DFT results

PrPd2Al in Pnma, (0 0 1) surface plane / RPBE (remark: on (001), next to Pd and Pr) / E_ads(dissociated H2, adjacent fragments, RPBE) -0.41 eV
HfPd4Au4 in I4/mmm / r2SCAN / total magnetic moment per atom 0.00 μB per atom